Simulation summary

With r²SCAN, we obtain for interstitial Cu in monoclinic HfO2 (space group P21/c) (net spin 1 μB at charge 0 and 0 μB at charge -1) (remark: one charge is never the lowest (negative U); such values missed their lab check) a Franck–Condon energy EFC in final charge state 0, from the ground-state geometry of initial charge state -1 of 0.95 eV, a Huang–Rhys factor S for relaxation in charge state 0 from the geometry of charge state -1 of 27, an effective phonon energy at charge 0, 0/-1 configuration coordinate of 28 meV, a Franck–Condon energy EFC in final charge state -1, from the ground-state geometry of initial charge state 0 of 0.86 eV, a Huang–Rhys factor S for relaxation in charge state -1 from the geometry of charge state 0 of 23 and an effective phonon energy at charge -1, 0/-1 configuration coordinate of 29 meV.
Calculations on an oxygen self-interstitial in α-quartz silica (total magnetization (μB): 0 for q = 0, 1 for q = -1) with r²SCAN (remark: a lower electronic state was found; from an extrapolated curve; such values missed their lab check) yield a Franck–Condon energy EFC in final charge state -1, from the ground-state geometry of initial charge state 0 of 5.66 eV and a Huang–Rhys factor S for relaxation in charge state -1 from the geometry of charge state 0 of 110.
With DD-r2SCAN, we obtain for a substitutional tin dopant adjacent to a silicon self-interstitial in silicon (Si) (total magnetization (μB): 0 for q = +2, 1 for q = +1) (remark: one charge is never the lowest (negative U); such values missed their lab check) a Franck–Condon energy EFC in final charge state +2, from the ground-state geometry of initial charge state +1 of 0.33 eV, a Huang–Rhys factor S for relaxation in charge state +2 from the geometry of charge state +1 of 16, an effective phonon energy at charge +2, +2/+1 configuration coordinate of 20 meV, a Franck–Condon energy EFC in final charge state +1, from the ground-state geometry of initial charge state +2 of 0.16 eV, a Huang–Rhys factor S for relaxation in charge state +1 from the geometry of charge state +2 of 8.5 and an effective phonon energy at charge +1, +2/+1 configuration coordinate of 19 meV.
With HISS, we obtain for gallium-site iridium in gallium nitride (GaN) (total magnetization (μB): 0 for q = +2, 1 for q = +1) (remark: such values missed their lab check) a Franck–Condon energy EFC in final charge state +2, from the ground-state geometry of initial charge state +1 of 0.69 eV, a Huang–Rhys factor S for relaxation in charge state +2 from the geometry of charge state +1 of 15, an effective phonon energy at charge +2, +2/+1 configuration coordinate of 42 meV, a Franck–Condon energy EFC in final charge state +1, from the ground-state geometry of initial charge state +2 of 0.73 eV, a Huang–Rhys factor S for relaxation in charge state +1 from the geometry of charge state +2 of 15 and an effective phonon energy at charge +1, +2/+1 configuration coordinate of 43 meV.
Calculations on titanium-site silver in rutile (titanium dioxide) (net spin moment: 0 μB for charge -1, 1 μB for charge -2, metastable defect configuration for charge -2) with r²SCAN (remark: the spin is unsure; a lower electronic state was found; depends on the cell's size; such values missed their lab check) yield a Franck–Condon energy EFC in final charge state -1, from the ground-state geometry of initial charge state -2 of 0.77 eV, a Huang–Rhys factor S for relaxation in charge state -1 from the geometry of charge state -2 of 16, an effective phonon energy at charge -1, -1/-2 configuration coordinate of 38 meV, a Franck–Condon energy EFC in final charge state -2, from the ground-state geometry of initial charge state -1 of 0.88 eV, a Huang–Rhys factor S for relaxation in charge state -2 from the geometry of charge state -1 of 24 and an effective phonon energy at charge -2, -1/-2 configuration coordinate of 29 meV.
With HSE, we obtain for zirconium-site rhodium in m-zirconia (net spin moment: 1 μB for charge -4, 0 μB for charge -5, metastable defect configuration for charge -5) (remark: one charge is never the lowest (negative U); it has rearranged away from the named sites; a lower electronic state was found; such values missed their lab check) a Franck–Condon energy EFC in final charge state -4, from the ground-state geometry of initial charge state -5 of 1.36 eV and a Franck–Condon energy EFC in final charge state -5, from the ground-state geometry of initial charge state -4 of 1.74 eV.
With r²SCAN, we obtain for oxygen-site nitrogen in β-gallium oxide (O site with Ga coordination number 3 and average bond distance 1.91 Å, supercell moment 1 μB for charge +4, 0 μB for charge +3) (remark: it has rearranged away from the named sites; the same atoms are lower as another defect; one charge is never the lowest (negative U); the spin is unsure; from an extrapolated curve; such values missed their lab check) a Franck–Condon energy EFC in final charge state +4, from the ground-state geometry of initial charge state +3 of 1.49 eV and a Huang–Rhys factor S for relaxation in charge state +4 from the geometry of charge state +3 of 41.
With HISS, we obtain for Mn on Si's site in zinc-blende SiGe (space group F-43m) (an ordered alloy, net spin 4 μB at charge -1 and 5 μB at charge -2) (remark: such values missed their lab check) a Franck–Condon energy EFC in final charge state -1, from the ground-state geometry of initial charge state -2 of 0.12 eV, a Huang–Rhys factor S for relaxation in charge state -1 from the geometry of charge state -2 of 6.3, an effective phonon energy at charge -1, -1/-2 configuration coordinate of 19 meV, a Franck–Condon energy EFC in final charge state -2, from the ground-state geometry of initial charge state -1 of 0.13 eV, a Huang–Rhys factor S for relaxation in charge state -2 from the geometry of charge state -1 of 6.4 and an effective phonon energy at charge -2, -1/-2 configuration coordinate of 20 meV.
With HISS, we obtain for iridium in an interstitial position in alpha-alumina (net spin moment: 1 μB for charge 0, 0 μB for charge -1, metastable defect configuration for charge 0) (remark: one charge is never the lowest (negative U); such values missed their lab check) a Franck–Condon energy EFC in final charge state 0, from the ground-state geometry of initial charge state -1 of 1.94 eV, a Huang–Rhys factor S for relaxation in charge state 0 from the geometry of charge state -1 of 73, an effective phonon energy at charge 0, 0/-1 configuration coordinate of 22 meV, a Franck–Condon energy EFC in final charge state -1, from the ground-state geometry of initial charge state 0 of 1.65 eV, a Huang–Rhys factor S for relaxation in charge state -1 from the geometry of charge state 0 of 55 and an effective phonon energy at charge -1, 0/-1 configuration coordinate of 24 meV.
Calculations on vanadium (V, which isn't a vacancy) on In's site in bixbyite In2O3 (space group Ia-3) (on the In site with 6 O neighbours at a mean 2.19 Å, net spin 0 μB at charge +2 and 1 μB at charge +1) with HISS (remark: such values missed their lab check) yield a Franck–Condon energy EFC in final charge state +2, from the ground-state geometry of initial charge state +1 of 1.16 eV, a Huang–Rhys factor S for relaxation in charge state +2 from the geometry of charge state +1 of 29, an effective phonon energy at charge +2, +2/+1 configuration coordinate of 36 meV, a Franck–Condon energy EFC in final charge state +1, from the ground-state geometry of initial charge state +2 of 1.36 eV, a Huang–Rhys factor S for relaxation in charge state +1 from the geometry of charge state +2 of 38 and an effective phonon energy at charge +1, +2/+1 configuration coordinate of 33 meV.
Calculations on gallium-site mercury in IGZO (InGaZnO4) (space group P2/m, monoclinic) (no cation disorder, net spin moment per supercell 0 μB in charge state +1 and 1 μB in charge state 0) with DD-r2SCAN (remark: a lower electronic state was found; such values missed their lab check) yield a Franck–Condon energy EFC in final charge state +1, from the ground-state geometry of initial charge state 0 of 0.75 eV, a Huang–Rhys factor S for relaxation in charge state +1 from the geometry of charge state 0 of 16, an effective phonon energy at charge +1, +1/0 configuration coordinate of 41 meV, a Franck–Condon energy EFC in final charge state 0, from the ground-state geometry of initial charge state +1 of 0.88 eV, a Huang–Rhys factor S for relaxation in charge state 0 from the geometry of charge state +1 of 19 and an effective phonon energy at charge 0, +1/0 configuration coordinate of 40 meV.
With DD-r2SCAN, we obtain for tungsten in an interstitial position in 4H-silicon carbide (total magnetization (μB): 0 for q = +4, 1 for q = +3) (remark: an unsure charge correction; such values missed their lab check) a Franck–Condon energy EFC in final charge state +4, from the ground-state geometry of initial charge state +3 of 0.51 eV, a Huang–Rhys factor S for relaxation in charge state +4 from the geometry of charge state +3 of 17, an effective phonon energy at charge +4, +4/+3 configuration coordinate of 26 meV, a Franck–Condon energy EFC in final charge state +3, from the ground-state geometry of initial charge state +4 of 0.60 eV, a Huang–Rhys factor S for relaxation in charge state +3 from the geometry of charge state +4 of 20 and an effective phonon energy at charge +3, +4/+3 configuration coordinate of 26 meV.